Calculated properties

With r2SCAN, we obtain for the yttrium niobium silicide Y2Nb3Si4 (space group P2_1/c, no. 14) a mean imaginary dielectric constant ε₂ due to interband transitions at wavelengths of 800 to 2500 nm of 30.
With r2SCAN, we obtain for TmFe6Sn6 (space group P6/mmm) (remark: metallic, and in good metals electrons carry most of the heat) a B/G of 1.61, a longitudinal sound velocity of 4.64 km s⁻¹, a shear sound velocity of 2.70 km s⁻¹, an average elastic wave velocity vm of 3.00 km s⁻¹, a Debye characteristic temperature of 344 K and an amorphous limit of the lattice thermal conductivity of 0.83 W/mK.